First-principles data

At the LDA level, CdAlInO4 in Imma shows an enthalpy of mixing ΔH_mix from the Fd-3m end members CdAl2O4 and CdIn2O4 of 30.14 meV/atom.